Q: What does ωB97M-V//ωB97X-D3(BJ) give for the gas-phase dissociation Mo(PMe3)2⁻ → Mo(PMe3)⁻ + PMe3 (remark: not checked against measurements; a ground state's spin is unsure; more diffuse functions might bind the anion more; the ion is at best metastable)?
A: The energy of dissociation at 0 K is 0.51 eV.